DFT results

Task: estimate the r2SCAN meta-GGA result for monoclinic ScTiNiSi2 in C2/m.
Answer: incompressibility 146 GPa

Task: estimate the r2SCAN meta-GGA result for orthorhombic TiRuSb in Pnma.
Answer: density of states at the Fermi level with spin-orbit coupling 0.66 per eV per atom

Q: What does HSE06 hybrid DFT give for Ti2RuPdSb2 in I-42d?
A: The calculated VBM–CBM gap is 1.08 eV.

Q: What does r2SCAN shifted to the HSE06 gap give for LiCaRuF6 in P-31c?
A: The long-wavelength limit of the optical refractive index n_∞ is 1.54, the high-frequency dielectric constant is 2.36, the 589 nm refractive index is 1.55, the static electronic birefringence is 0.023, the Δn at 589 nm is 0.024 and the Abbe number V_d is 56.

Task: estimate the r2SCAN meta-GGA result for NaLiSb2S4 in C2.
Answer: mean atomic volume 23.1 Å³/atom

Q: What does r2SCAN+rVV10 give for Rb2VSeS2 in C2/m?
A: The energy above the convex hull is 3 meV per atom, the cohesive energy per atom is 3.93 eV/atom and the ρ is 3.31 g/cc.

Q: What does r2SCAN+rVV10 give for Tl3Dy2SbTe6 in C2/m?
A: The NN Sb–Te separation is 3.07 Å, the NN Dy–Te separation is 3.08 Å and the NN Tl–Te separation is 3.41 Å.

Q: What does r2SCAN+U give for CaMnP2O7 in P-1?
A: The shear modulus μ is 39.7 GPa, the modulus of elasticity is 100 GPa, the Poisson's coefficient ν is 0.26, the ρ is 3.43 g/cc, the B is 61.3 GPa and the universal anisotropy index A^U is 1.8.